DFT results

Q: What does r2SCAN+rVV10 give for titanium ruthenium oxide (Ti2RuO7) (space group P21/c)?
A: The volume is 11 Å³ per atom.

Q: What does r2SCAN+rVV10 give for scandium gold phosphide (Sc2Au3P4) (space group Cm)?
A: The volume is 21 Å³ per atom.